formula	system	functional	remark	core-electron binding energy shift ΔCEBE of O 1s from the O mean in the defect-free film [eV]
InGaZnO4 in the amorphous phase	O atom (neighbours Zn at 1.95 Å (which has 4 O), Zn at 1.98 Å (3 O), In at 2.08 Å (5 O), Zn at 2.23 Å (5 O); 2.74 Å from the defect) at an O vacancy holding one H (charge -1; as H on metal; the missing O was bonded to 2 In, 1 Ga and 1 Zn; nearest metals In at 1.6 Å, In at 2.0 Å, Zn at 2.2 Å, Ga at 3.3 Å and Ga at 3.4 Å)	r²SCAN ΔSCF	not checked against measurements; a learned potential made the glass; metals trap two of the electrons, and in HSE06 such forms are almost never as stable as charge +1; without the cell's charged background, about 0.2 eV higher per unit of positive charge	-0.33